| crystal | symmetry | system | functional | N(E) within ~0.4 eV of EF [states/eV per atom] |
|---|---|---|---|---|
| Hf6Co4Cu5Au | Amm2 | -0.8% uniaxial strain along [001] | MS0 | 0.712 |